DFT results

Compound & Symmetry & Functional & Remark & Highest-frequency Γ mode without LO–TO splitting [cm^-1] \\
\hline
monoclinic Li2HgHF6 & No. 12 & PET-MAD-S 1.6 (machine-learned potential) & without LO-TO splitting & 1461 \\
YRhBi2 & C2/m & PET-OMat-S (machine-learned potential) & without LO-TO splitting & 147 \\
La4Ag2O & I4/mmm & DFT (PBEsol) & without LO-TO splitting & 344 \\
tetragonal ZrInAl2 & No. 119 & DFT (PBEsol) & without LO-TO splitting & 310 \\